Calculated properties

monoclinic AsBi7S12 (space group Pm, #6) was studied in PET-OMAD-S+D3(BJ) (machine-learned potential), where its E_f equals -0.50 eV per atom. La2GaNiB2N2 (space group P-4m2) was studied in LDA, where its E_f equals -1.09 eV per atom. tetragonal H2PdRb2 (space group I4/mmm, #139) was studied in PBEsol, where its E_f equals -0.23 eV per atom. Within PBEsol, tetragonal Ca3In2O6 (space group I4/mmm, #139) is found to have an E_f of -2.19 eV per atom. Within WC, tetragonal AlInLi2Se4 (space group I-4, #82) is found to have an E_f of -0.99 eV per atom. trigonal GaIn2PSb2 (space group P3m1, #156) was studied in PBEsol+D3(BJ), where its E_f equals -0.04 eV per atom. Within revTPSS, rhombohedral PdPt2Se3Te3 (space group R3, #146) (remark: doubtful: it includes the strain energy of another functional's geometry) is found to have an E_f of -0.32 eV per atom. AlSiCN (space group P3m1) was studied in PBEsol+D3(BJ) (remark: doubtful: it includes the strain energy of another functional's geometry), where its E_f equals -0.91 eV per atom. tetragonal Al2BIr2La (space group P4/mmm, #123) was studied in LDA, where its E_f equals -0.66 eV per atom. tetragonal AuIrV4 (space group P4/mmm, #123) was studied in r2SCAN, where its E_f equals -0.16 eV per atom. rhombohedral Hf2PtSe6 (space group R-3, #148) was studied in RPA@r2SCAN, where its E_f equals -1.06 eV per atom. Within PET-OMAD-S (machine-learned potential), tetragonal SiTaV (space group P4/nmm, #129) is found to have an E_f of -0.24 eV per atom. Within MACE-MPA-0 (machine-learned potential), tetragonal GeN4Sc2Zn (space group I-4, #82) is found to have an E_f of -0.90 eV per atom. Within r2SCAN, monoclinic AsBGa2InP3 (space group Cm, #8) is found to have an E_f of -0.22 eV per atom. Within PET-MAD-S 1.6 (machine-learned potential), rhombohedral Au6Nb2Ta (space group R-3m, #166) is found to have an E_f of -0.12 eV per atom. Sr4SSe3 (space group P4/mmm) was studied in PBEsol, where its E_f equals -2.10 eV per atom. cubic InMgRhTi (space group F-43m, #216) was studied in LDA, where its E_f equals -0.43 eV per atom. Within HSE06+D3(BJ), PNO2F6 (space group C2/m) is found to have an E_f of -1.90 eV per atom. orthorhombic Nb2Ta3W (space group Cmmm, #65) was studied in MS1, where its E_f equals -0.03 eV per atom. ZnAg3Zr4Bi4 (space group I4mm) was studied in PET-OMat-S (machine-learned potential), where its E_f equals -0.18 eV per atom. monoclinic In2PSb (space group Cm, #8) was studied in AM05 (remark: doubtful: it includes the strain energy of another functional's geometry), where its E_f equals -0.10 eV per atom. Within r2SCAN, tetragonal AgHg2Te4Tl (space group I-42m, #121) is found to have an E_f of -0.18 eV per atom. Within r2SCAN+rVV10, Zr3TiN4O2 (space group Cm) is found to have an E_f of -2.33 eV per atom. Within PBEsol, ScAlRh2 (space group Fm-3m) is found to have an E_f of -1.09 eV per atom.